First-principles data

| Formula | Space group | Theory | Result |
|---|---|---|---|
| potassium lithium lead oxide (K$_3$LiPb$_3$O$_8$) | R$\bar{3}$m | DFT (r2SCAN) | in-plane electron effective mass m*$_{ab}$ 0.36 m₀; electron effective mass along c 0.56 m₀ |
| C$_{10}$H$_{16}$N$_2$S$_4$ | P$\bar{1}$ | r2SCAN+rVV10 | bulk modulus K 11 GPa |
| tin vanadium iodide (Sn$_2$VI$_6$) | C2/m | r2SCAN+U+rVV10 | magnetization M 0.33 Bohr magnetons per atom |
| Y-Cu-Ga-Al compound YCuGa$_2$Al | I$\bar{4}$m2 | DFT (r2SCAN) | Y 4d PDOS at E$_F$ (states/eV/Y atom) 0.39; Cu 3d PDOS at E$_F$ (states/eV/Cu atom) 0.061; Ga 4s PDOS at E$_F$ (states/eV/Ga atom) 0.010; Ga 4p PDOS at E$_F$ (states/eV/Ga atom) 0.15; Al 3p PDOS at E$_F$ (states/eV/Al atom) 0.10 |